Calculated properties

| formula | space group | case | functional | result |
|---|---|---|---|---|
| ScAgGa | P63/mmc | - | optPBE-vdW | N(E) within ~0.4 eV of EF 0.705 states/eV per atom |
| LaRu2AlO6 | Pmn21 | - | SG4 | N(E) within ~0.4 eV of EF 0.603 states/eV per atom |
| SrMg2Au | Cmcm | K-for-Sr substitution (K(Sr)), 1 out of 8 | r2SCAN | N(E) within ~0.4 eV of EF 0.511 states/eV per atom |
| NbPd6Cu | P4/mmm | Fe-for-Cu substitution (Fe(Cu)), 1 out of 4 | BEEF-vdW | N(E) within ~0.4 eV of EF 0.707 states/eV per atom; spin polarization near EF -6.20 %; total spin magnetic moment of the cell 4.211 μ_B; largest on-site spin moment 3.321 μ_B |
| Ca3Ni2Ga3 | P21/m | Hf-for-Ca substitution (Hf(Ca)) (9-fold site), 1 out of 12 | BEEF-vdW | N(E) within ~0.4 eV of EF 0.657 states/eV per atom |
| CaLaIr | Pnma | neutral Ir vacancy (V(Ir)), supercell of 24 atoms | rev-vdW-DF2 | N(E) within ~0.4 eV of EF 0.723 states/eV per atom |
| Pt7Pd | Fm-3m | Al substituting for Pt (next to 12 Pt), 1 in 28 | LDA | N(E) within ~0.4 eV of EF 1.403 states/eV per atom |
| AgCuSb | P4/nmm | As substituting for Sb, 1 in 8 | r2SCAN | N(E) within ~0.4 eV of EF 0.307 states/eV per atom |
| Mg4Au5Cu | P4/mmm | - | WC | N(E) within ~0.4 eV of EF 0.276 states/eV per atom |
| PtCu3 | Pm-3m | Sc substituting for Pt, 1 in 8 | SG4 | N(E) within ~0.4 eV of EF 0.406 states/eV per atom |
| NiCo2Te4 | I41/amd | neutral Ni vacancy (V(Ni)), supercell of 28 atoms | optB86b-vdW | N(E) within ~0.4 eV of EF 0.489 states/eV per atom |
| Ta5Fe | C2/m | - | HSE12s | N(E) within ~0.4 eV of EF 0.798 states/eV per atom; spin polarization near EF -5.11 %; largest on-site spin moment 3.402 μ_B |
| Sc3FeC3 | Cmcm | - | r2SCAN | N(E) within ~0.4 eV of EF 0.478 states/eV per atom; spin polarization near EF -0.70 %; largest on-site spin moment 1.295 μ_B |
| MgLaSi2 | I41/amd | neutral Mg vacancy (V(Mg)), supercell of 32 atoms | r2SCAN | N(E) within ~0.4 eV of EF 0.285 states/eV per atom |
| Hf3RuCu2 | P4/mmm | neutral Hf vacancy (next to 8 Cu), 24-atom cell | PBEsol | N(E) within ~0.4 eV of EF 0.773 states/eV per atom |
| Ni3GaC | R-3m | - | EV93 | N(E) within ~0.4 eV of EF 0.511 states/eV per atom |